When ordered Mg0.5Zn0.5Te (No. 31) is calculated with r2SCAN+rVV10, harmonic, the lowest cell-doubling phonon frequency (r2SCAN, negative if imaginary) is 24 1/cm, the r2SCAN wavenumber of the highest optical mode at Γ excluding the non-analytical term is 278 1/cm, the lowest optical phonon frequency ω_opt(Γ) in r2SCAN (< 0 if imaginary) is 46 1/cm, the average phonon frequency (r2SCAN) is 144 1/cm, the phonon zero-point energy computed with the r2SCAN functional is 26.8 meV/atom and the ω_upper/ω_lower of the lowest phonon gap (r2SCAN, 1 if none) is 1.22.

We ran r²SCAN on ScMo2O6 (No. 136) and found that its mass density is 5.34 g/cm3, its formation energy ΔEcp relative to the most competing phases is 60 meV/atom, its E_coh per atom is 6.14 eV/atom and its total DOS at the Fermi energy is 0.16 per eV per atom.

We ran r²SCAN on calcium ferrate(VI) (CaFeO4) (No. 88) and found that its largest site-resolved magnetic moment is 1.26 μB, its magnetization is 0.00 T and its magnetic energy difference ΔE = E_other − EFM (lowest-energy other order) is -14 meV per magnetic atom.

When Ag2MgSiS4 (No. 7) is calculated with r²SCAN, the electronic dielectric constant is 5.22.

We ran r2SCAN+rVV10, from the optical spectrum on Ta7W (No. 166) and found that its ħω_p (Drude) is 7.75 eV.

We ran r2SCAN+DMFT at 600 K with a fixed double counting, paramagnetic, with an assumed rate for phonons on CaCo2Ga3 (No. 63) (remark: with mostly assumed scattering) and found that its ρ(T = 600 K) calculated within DMFT is 77 μΩ·cm.

We ran r²SCAN on TlNiAsO4 (R-3) and found that its modulus of elasticity in shear is 16 GPa and its Young modulus is 43 GPa.

We ran r²SCAN on Sc3ZnO (No. 221) and found that its formation energy per atom is -1.51 eV/atom.

We ran Boltzmann equation in r2SCAN on Cu2HfTe3 (No. 12) and found that its r2SCAN BTE coherent share of κ_lat at 300 K is 4.02 %, its r2SCAN Boltzmann-transport lattice thermal conductivity anisotropy (highest/lowest direction) at 300 K is 2.28, its smallest eigenvalue of the κL tensor at 300 K (r2SCAN-BTE) is 1.52 W/mK, its average phonon linewidth-to-frequency ratio at 300 K from the Boltzmann transport equation with r2SCAN is 2.37 % and its r2SCAN direction-averaged lattice thermal conductivity κL at 300 K is 2.4 W/mK.

We ran r²SCAN on the (101) surface of Ag2CuAsS4 (I-4) and found that its surface energy γ is 0.30 J m-2.

When Ca2Ni3O8 (No. 12) is calculated with r2SCAN+U, the modulus of elasticity in shear is 61 GPa and the Young modulus is 161 GPa.

We ran HSE06 on lanarkite-type dilead molybdate and found that its calculated lowest direct bandgap is 4.00 eV.